* SrZn2As2 (P-3m1): r2SCAN r2SCAN phonon thermal conductivity in the a direction at 300 K from Boltzmann transport theory 5.87 W/mK, κ_L along b at 300 K (r2SCAN, phonon BTE) 5.87 W/mK, lattice thermal conductivity κ_L in the c direction at 300 K from the phonon BTE with the r2SCAN functional 3.29 W/mK, κ-weighted median phonon MFP (r2SCAN, BTE, 300 K) 46.4 nm, average LTC at 300 K excluding isotope scattering, from r2SCAN Boltzmann transport calculations 5.05 W/mK, four-phonon (4ph) share of scattering among the phonons responsible for heat transport at 300 K from the Peierls–Boltzmann equation in r2SCAN 7.6 %